DFT results

According to r2SCAN, N_O in amorphous In-Ga oxide (In:Ga = 3:1) (charge -1, as a nitride ion, with N bonded to Ga at 1.92 Å, In at 2.12 Å, In at 2.14 Å, In at 2.21 Å) (remark: a learned potential made the glass) has a harmonic frequency of the defect's highest localized mode with the host clamped of 664 1/cm and a q_Bader of that N of -1.57 e.
According to RPBE//r2SCAN+rVV10, the reaction Mo(cht)(CO)3 → C10H7MoO3* + H* (by C-H scission; Mo(cht)(CO)3 = tricarbonyl(cycloheptatriene)molybdenum) on bare C54-TiSi2(001) (1.57 nm² cell) (remark: r2SCAN+rVV10 missed its lab check on barriers; a lower path may exist; other bonds change too; the slab has a lower form) has an apparent activation energy relative to the separated reactants of 0.86 eV and a largest barrier from a minimum on the path itself of 1.31 eV.
At the r2SCAN+rVV10 level, an inhibitor layer of p-toluidine (bound by toluidine + OH* → C7H8N* + H2O) on a-SiO2 (4.1 OH/nm²) (1.45 nm² cell, 0.7 molecules per nm²) (remark: one patch of a glass that a learned potential made; the slab has a lower form; this layer may not form) shows a mean d(N-Si) of the bonds to the surface of 1.71 Å, a mean charge of a molecule's largest adsorbed fragment from Bader analysis of -0.76 e and a μ_cell(inhibited) − μ_cell(uninhibited), positive for the positive end outward of 0.03 e Å.
At the r2SCAN+rVV10 level, the reaction Si2H5* → SiH(SiH3)* + H* (decomposition of an adsorbed fragment; the group's H moves to a surface Si atom that is three or more bonds from its site, and its Si atom bonds to a surface Si atom that is bonded to its site) at the two atoms of one dimer (Si-Si2H5 and Si-H) on otherwise clean Si0.5Ge0.5(001)-2×1, strained to the lattice of Si (−2.0%) (2.36 nm² cell) (remark: one random arrangement of the alloy) shows a r(H-Si), bond formed, in the product geometry of 1.49 Å and a formed Si-Si bond length in the final state (FS) of 2.37 Å.
According to r2SCAN, a Zn atom (bonded to 4 O; 3.76 Å from the defect) at an O vacancy (charge 0; the missing O was bonded to 2 Ga and 1 Zn; nearest metals Ga at 1.4 Å, Ga at 1.7 Å, Zn at 2.0 Å, Zn at 3.0 Å and In at 3.2 Å) in amorphous In-Ga-Zn oxide (In:Ga:Zn = 2:1:2) (remark: such values missed their lab check; a learned potential made the glass) has a ⁶⁷Zn NMR quadrupolar coupling parameter C_Q of -21.5 MHz and an asymmetry η_Q of the quadrupole coupling tensor of 0.67.
At the PBE0-D3(BJ)//ωB97X-D3(BJ) level, the gas-phase dissociative electron attachment e⁻ + TaCl(OEt) → TaCl⁻ + OEt (remark: not checked against measurements; a ground state's spin is unsure; a structure keeps a stray imaginary mode) shows a thermodynamic threshold energy at 0 K of 4.13 eV.
At the optB88-vdW//rev-vdW-DF2 level, niobium trialuminide(103) surface (space group No. 139) (outer planes as cut: Al/Nb/Al/Al at depths of 0.0/0.6/1.2/1.7 Å, axes: 3.8 × 3.8 × 8.6 Å) (remark: not checked against measurements) shows a work function Φ of 4.50 eV.
According to ωB97M(2)//PBE0-D3(BJ), the gas-phase reaction In(hfac)3 + H2O → In(OH)(hfac)2 + Hhfac (hfac: hexafluoroacetylacetonato) (remark: not checked against measurements) has a ΔrH(298 K) of 102.3 kJ/mol.
At the r2SCAN level, an In atom (bonded to 5 O; 2.74 Å from the defect) at interstitial H (charge -1; as a hydroxyl; nearest metals Ga at 2.3 Å, In at 2.7 Å, In at 2.7 Å, Zn at 3.1 Å and In at 3.2 Å) in a-In–Ga–Zn–O with cation ratio In:Ga:Zn = 3:1:2 (remark: such values missed their lab check, which had only other elements; a learned potential made the glass; metals trap two of the electrons, and in HSE06 such forms are almost never as stable as charge +1; includes a lasting rearrangement of the glass) shows a ¹¹⁵In quadrupole coupling C_Q (eQV_zz/h) of -192 MHz and an asymmetry η_Q of the quadrupole coupling tensor of 0.85.
According to r2SCAN + T-matrix and Boltzmann transport, a B dopant on a Sb site (BSb) in aluminum antimonide (charge -2, no free-carrier scattering, 1e20 defects/cm³) (remark: this method missed its lab check on dopants that give free carriers; the defect's scattering is probably a little low) has an average phonon-defect scattering rate at 0.5 THz due to force-constant changes only of 0.015 ns⁻¹, an average phonon-defect scattering rate at 1 THz due to force-constant changes only of 0.38 ns⁻¹, an average phonon-defect scattering rate at 1.5 THz due to force-constant changes only of 4.2 ns⁻¹, an average phonon-defect scattering rate at 2 THz due to force-constant changes only of 29 ns⁻¹ and an average phonon-defect scattering rate at 3 THz due to force-constant changes only of 68 ns⁻¹.
According to transition-state theory on r2SCAN+rVV10, the reaction MoCl5 → MoCl4* + Cl* at a full inhibitor layer of bis(dimethylamino)dimethylsilane (bound by SiMe2(NMe2)2 → SiC4H12N* + C2H6N*; 1.1 per nm²), less one molecule per cell, on TiN(100) (clean surface) (1.78 nm² cell, gas at 10 Pa) (remark: not checked against measurements; with estimated vibrations) has an Arrhenius activation energy of the reaction from the adsorbed state at 400 °C of 0.93 eV, a log₁₀ of the Arrhenius prefactor for the surface reaction starting from the adsorbed state, in s⁻¹, at 400 °C of 13.2, a base-10 logarithm of the unimolecular rate constant from the adsorbed state in s⁻¹ at 400 °C of 6.3, a log10 of the backward rate constant (s⁻¹) at 400 °C of 4.6 and a log10 of the one-way (forward) rate per site in s⁻¹ at 400 °C, with no reverse reaction of 4.1.
At the r2SCAN-D4//PBE0-D3(BJ) level, the gas-phase reaction TiH(NMe2)3 → Ti(NMe2)2 + HNMe2 (remark: not checked against measurements) shows a ΔrH(298 K) of 255.2 kJ/mol.
According to HSE06, an interstitial Fe atom (Fe_i) in α-alumina (charge -1, spin 1/2, about C1 symmetry, nucleus: O with 3 Al at 1.73 to 1.87 Å, 2.77 Å from the atom with the most spin) (remark: this charge is never the stable one) has an oxygen-17 hyperfine interaction tensor eigenvalue closest to zero of 55.1 MHz, a ¹⁷O HFC principal value A_ii (second largest in magnitude) of 56.3 MHz, an oxygen-17 hyperfine interaction tensor eigenvalue farthest from zero of 67.1 MHz and a core-polarisation term of the isotropic ¹⁷O HFCC of -2.81 MHz.
At the rev-vdW-DF2 level, acac-covered Ir(111) (1.03 nm² cell, acac: acetylacetonate) (remark: at best metastable in rev-vdW-DF2; a forced packing, past saturation) shows a work function Φ at 4.8 nm⁻² of 4.04 eV and a mean net charge per adsorbate from Bader analysis, coverage 4.8 per nm² of -0.53 e.
According to scalar-relativistic LDA, a two-atom system of uncharged S and Rh in free space (lowest electronic state found, head-on collision, by centre-of-mass energy) (remark: not checked against measurements) has a distance of closest approach at 1000 eV of 0.546 Å and a distance of closest approach at 3000 eV of 0.374 Å.
At the HSE06 level, a Ga vacancy defect (VGa) in IGZO (space group No. 10) (with its cations ordered, net spin 1 μB at charge -2 and 0 μB at charge -3) (remark: one charge is never the lowest (negative U); the same atoms are lower as another defect; the carrier changes its orbital on the way; such barriers missed their lab check, and real ones can be far lower) shows a classical activation energy for electron capture at charge -2, from the CC diagram of 0.00 eV, a Marcus activation energy for electron capture by the defect in charge state -2 of 0.03 eV and a Marcus barrier for valence-band hole capture by the -3 charge state of 0.09 eV.